{"compound": "cubic Zn4SeS3", "space_group": "P-43m", "system": "cerium incorporated on the zinc sublattice (Ce(Zn)), an ordered alloy", "method": "r²SCAN with HSE06 band edges", "remark": "a charge may not be stable; not checked against measurements", "highest stable defect charge state [e]": 2}
{"compound": "bare C54-TiSi2(001)", "system": "C atom (bonded to H and 2 C, and to Ti of the surface; one of 4 alike) of intact adsorbed HfCp(NMe2)3, coverage 0.64 per nm²", "method": "r²SCAN on r²SCAN+rVV10 geometries", "remark": "the thin slab distorts; the surface is metastable, as it has a lower form; partly dissociated, with a bond stretched by over 18%; at best metastable, as a reacted form is lower", "ground-state Bader charge of C [e]": -0.21, "atoms-in-molecules (AIM) charge on C with the core vacancy present and its charge counted [e]": -1.29, "screening electrons gained by the adsorbate with the core hole (Bader count, which overstates charge transfer)": 0.73, "range of initial-state C 1s core-level shifts among like atoms (max − min) [eV]": 0.05}